[DFT-PBE] CuInC2O6 (R-3, #148), +0.75% biaxial strain in the (0001) plane: energy relative to the unstrained cell = 0.492 meV/atom, mean in-plane stress, positive in tension = 1.254 GPa
[PET-MAD-S 1.6 (machine-learned potential)] ordered AlAs0.8Sb0.2 (I-4m2, #119), -1% biaxial strain in the (001) plane: energy relative to the unstrained cell = 1.487 meV/atom, mean in-plane stress, positive in tension = -0.995 GPa
[PET-MAD-S 1.6 (machine-learned potential)] Ba2TiMoO6 (P4/mmm), -1.2% uniaxial strain along [110]: energy relative to the unstrained cell = 1.586 meV/atom, uniaxial stress, positive in tension = -3.278 GPa
[PET-OMAD-S+D3(BJ) (machine-learned potential)] InGaAl2N4 (Cm), +1.6% biaxial strain in the (001) plane: energy relative to the unstrained cell = 5.691 meV/atom, mean in-plane stress, positive in tension = 4.772 GPa
[DFT-PBE] cubic tungstic oxide, +0.5% biaxial strain in the (001) plane: energy relative to the unstrained cell = 1.050 meV/atom, mean in-plane stress, positive in tension = 3.156 GPa
[SevenNet-l3i5 (machine-learned potential)] MoS2 (molybdenum(IV) sulfide), two-dimensional structure, +1.6% uniaxial strain in its plane, at right angles to a shortest lattice vector: energy relative to the unstrained cell = 2.104 meV/atom, uniaxial stress, positive in tension = 1.432 N/m
[MEAM (force field)] Fe (iron) (I4/mmm, #139), -3% biaxial strain in the (100) plane: energy relative to the unstrained cell = 22.10 meV/atom, mean in-plane stress, positive in tension = -10.31 GPa
[MACE-MPA-0 (machine-learned potential)] β-tungsten monoboride (Cmcm, #63), +0.75% uniaxial strain along [001]: energy relative to the unstrained cell = 0.833 meV/atom, uniaxial stress, positive in tension = 3.384 GPa
[DFT-PBEsol] CoAgAl2 (P4/mmm, #123), -3% biaxial strain in the (001) plane (remark: doubtful): energy relative to the unstrained cell = 11.23 meV/atom
[DFT-PBEsol] GeSe (germanium monoselenide), two-dimensional structure, +2% biaxial strain in its plane: energy relative to the unstrained cell = 5.875 meV/atom, mean in-plane stress, positive in tension = 1.245 N/m
[rev-vdW-DF2] Mo4STe7 (Cm), -1% biaxial strain in the (001) plane: energy relative to the unstrained cell = 1.658 meV/atom, mean in-plane stress, positive in tension = -1.014 GPa
[PET-OMat-S (machine-learned potential)] Ti4Co5Ni (P4/mmm), +1% biaxial strain in the (110) plane, other dimensions held: energy relative to the unstrained cell = 2.771 meV/atom, mean in-plane stress, positive in tension = 3.399 GPa
[DFT-PBEsol] GeSSe (Cc, #9), -3% uniaxial strain along [001], other dimensions held: energy relative to the unstrained cell = 4.238 meV/atom, uniaxial stress, positive in tension = -1.804 GPa
[LAK] Ag2CuSn (P2_1/m, #11), +4.5% biaxial strain in the (100) plane (remark: doubtful: it includes the strain energy of another functional's geometry): energy relative to the unstrained cell = -29.99 meV/atom
[PET-OMat-S (machine-learned potential)] Sc2Ta2Al3 (P6/mmm, #191), +1% biaxial strain in the (0001) plane: energy relative to the unstrained cell = 2.949 meV/atom, mean in-plane stress, positive in tension = 2.496 GPa
[GFN1-xTB (tight binding)] In4AsN3 (P-43m, #215), +1.5% uniaxial strain along [001]: energy relative to the unstrained cell = 0.653 meV/atom, uniaxial stress, positive in tension = 0.738 GPa
[GFN1-xTB (tight binding)] Ga6AlP2As5 (R3m), +2% uniaxial strain along [0001], other dimensions held: energy relative to the unstrained cell = 3.253 meV/atom, uniaxial stress, positive in tension = 2.197 GPa
[GFN1-xTB (tight binding)] ordered W0.5Mo0.5SSe, two-dimensional structure, +3.2% uniaxial strain along a shortest lattice vector, other dimensions held: energy relative to the unstrained cell = 8.810 meV/atom, uniaxial stress, positive in tension = 2.736 N/m
[PET-OMAD-S (machine-learned potential)] In2BAs3 (P3m1), +3% biaxial strain in the (0001) plane, other dimensions held: energy relative to the unstrained cell = 16.57 meV/atom, mean in-plane stress, positive in tension = 3.571 GPa
[r²SCAN+D3(BJ)] zinc-blende CdTe (F-43m), -0.75% biaxial strain in the (001) plane: energy relative to the unstrained cell = 0.506 meV/atom, mean in-plane stress, positive in tension = -0.305 GPa
[PBE+D3] 4H-SnS2 (P63mc), +1.6% biaxial strain in the (0001) plane, other dimensions held: energy relative to the unstrained cell = 5.473 meV/atom, mean in-plane stress, positive in tension = 2.268 GPa
[PET-OMAD-S (machine-learned potential)] Pt2Pb7Sn (Cm, #8), -1% biaxial strain in the (001) plane: energy relative to the unstrained cell = 1.212 meV/atom, mean in-plane stress, positive in tension = -0.751 GPa
[DFT-PBE] Mg2HfSiO6 (R3), +1.2% uniaxial strain along [0001]: energy relative to the unstrained cell = 0.837 meV/atom, uniaxial stress, positive in tension = 2.517 GPa
[rev-vdW-DF2] ordered GeSe0.5Te0.5 (Pmn2_1, #31), +3.38% shear strain between [001] and [010] (remark: doubtful: the cells may differ in a second way, such as a distortion that only some of them made, so their differences needn't come from the stated change): energy relative to the unstrained cell = 0.576 meV/atom, shear stress = 0.178 GPa
[DFT-PBEsol] ordered Al0.5Sc0.25In0.25N (P2/m, #10), +2.4% uniaxial strain along [001]: energy relative to the unstrained cell = 6.695 meV/atom, uniaxial stress, positive in tension = 8.803 GPa
[DFT (LDA)] CaZrO3 (calcium zirconium oxide) (P3m1, #156), +1% biaxial strain in the (0001) plane: energy relative to the unstrained cell = 2.269 meV/atom, mean in-plane stress, positive in tension = 3.154 GPa
[SevenNet-l3i5 (machine-learned potential)] ScAlSi2O7 (C2, #5), -1.5% biaxial strain in the (100) plane: energy relative to the unstrained cell = 3.672 meV/atom, mean in-plane stress, positive in tension = -3.675 GPa
[DFT-PBEsol] chalcopyrite CuInSe2 (I-42d), -2% uniaxial strain along [001]: energy relative to the unstrained cell = 1.131 meV/atom, uniaxial stress, positive in tension = -0.715 GPa
[PET-MAD-S 1.6 (machine-learned potential)] C16 Zr2Ni (I4/mcm), -4.5% uniaxial strain along [100], other dimensions held: energy relative to the unstrained cell = 17.14 meV/atom, uniaxial stress, positive in tension = -6.893 GPa
[DFT-r2SCAN] Ba2TiSi2O8 (P4bm, #100), +1.5% biaxial strain in the (001) plane: energy relative to the unstrained cell = 4.376 meV/atom, mean in-plane stress, positive in tension = 3.453 GPa
[PET-OMat-S+D3(BJ) (machine-learned potential)] NbVO5 (Cm), +6.75% shear strain between [010] and [100]: energy relative to the unstrained cell = 4.201 meV/atom, shear stress = 1.494 GPa
[SevenNet-l3i5 (machine-learned potential)] Ti6VSiC4 (P-6m2), +2% biaxial strain in the (10-10) plane: energy relative to the unstrained cell = 9.315 meV/atom, mean in-plane stress, positive in tension = 5.977 GPa